Computed values

compound, symmetry, method, remark, LaCO₃F–LaSiO₃F mixing energy (P6̄2m endmembers as reference) [meV atom⁻¹]
La₃Si₂CO₉F₃, Amm2, DFT-HSE06, doubtful: it includes the strain energy of another functional's geometry, 6.466